Calculated properties

Calculations on In2AuZr3 [P4/mmm] with DFT (r2SCAN) yield an interband part of Im ε(ω) at a photon energy of 0.5 eV of 56, an interband part of Im ε(ω) at a photon energy of 0.75 eV of 50, an interband part of Im ε(ω) at a photon energy of 1 eV of 38, an interband part of Im ε(ω) at a photon energy of 1.25 eV of 27, an interband part of Im ε(ω) at a photon energy of 1.5 eV of 18 and an interband part of Im ε(ω) at a photon energy of 2 eV of 14.
With DFT (r2SCAN), we obtain for SrPd6Ag6 [Immm] an interband part of Im ε(ω) at a photon energy of 0.5 eV of 84, an interband part of Im ε(ω) at a photon energy of 0.75 eV of 48, an interband part of Im ε(ω) at a photon energy of 1 eV of 31, an interband part of Im ε(ω) at a photon energy of 1.25 eV of 19, an interband part of Im ε(ω) at a photon energy of 1.5 eV of 15 and an interband part of Im ε(ω) at a photon energy of 2 eV of 13.
With DFT (r2SCAN), we obtain for Pt6La5Ca [Immm] an interband part of Im ε(ω) at a photon energy of 3 eV of 12 and an interband part of Im ε(ω) at a photon energy of 5 eV of 12.
Calculations on CoCrAs2 [P-3m1] with DFT (r2SCAN) yield an interband part of Im ε(ω) at a photon energy of 3 eV of 11 and an interband part of Im ε(ω) at a photon energy of 5 eV of 12.
With DFT (r2SCAN), we obtain for TiHfSbAs [P-6m2] an interband part of Im ε(ω) at a photon energy of 3 eV of 17 and an interband part of Im ε(ω) at a photon energy of 5 eV of 9.2.
With DFT (r2SCAN), we obtain for PaPt2Al [P63/mmc] an interband part of Im ε(ω) at a photon energy of 0.5 eV of 49, an interband part of Im ε(ω) at a photon energy of 0.75 eV of 28, an interband part of Im ε(ω) at a photon energy of 1 eV of 23, an interband part of Im ε(ω) at a photon energy of 1.25 eV of 21, an interband part of Im ε(ω) at a photon energy of 1.5 eV of 20 and an interband part of Im ε(ω) at a photon energy of 2 eV of 15.
With DFT (r2SCAN), we obtain for Cd2SrGe2 [I4/mmm] an interband part of Im ε(ω) at a photon energy of 0.5 eV of 22, an interband part of Im ε(ω) at a photon energy of 0.75 eV of 14, an interband part of Im ε(ω) at a photon energy of 1 eV of 17, an interband part of Im ε(ω) at a photon energy of 1.25 eV of 17, an interband part of Im ε(ω) at a photon energy of 1.5 eV of 19 and an interband part of Im ε(ω) at a photon energy of 2 eV of 18.
Calculations on IrRuNiTi [Pmmm] with DFT (r2SCAN) yield an interband part of Im ε(ω) at a photon energy of 3 eV of 28 and an interband part of Im ε(ω) at a photon energy of 5 eV of 8.2.
With DFT (r2SCAN), we obtain for Co12Ca2P7 [P-6] an interband part of Im ε(ω) at a photon energy of 0.5 eV of 39, an interband part of Im ε(ω) at a photon energy of 0.75 eV of 41, an interband part of Im ε(ω) at a photon energy of 1 eV of 35, an interband part of Im ε(ω) at a photon energy of 1.25 eV of 36, an interband part of Im ε(ω) at a photon energy of 1.5 eV of 28 and an interband part of Im ε(ω) at a photon energy of 2 eV of 22.
Calculations on LaNi4Zn [F-43m] with DFT (r2SCAN) yield an interband part of Im ε(ω) at a photon energy of 3 eV of 11 and an interband part of Im ε(ω) at a photon energy of 5 eV of 11.
With r2SCAN+rVV10, we obtain for Er4Sb3 [I-43d] an interband part of Im ε(ω) at a photon energy of 3 eV of 13 and an interband part of Im ε(ω) at a photon energy of 5 eV of 11.
Calculations on Ga3Zr5O [P63/mcm] with DFT (r2SCAN) yield an interband part of Im ε(ω) at a photon energy of 3 eV of 15 and an interband part of Im ε(ω) at a photon energy of 5 eV of 8.3.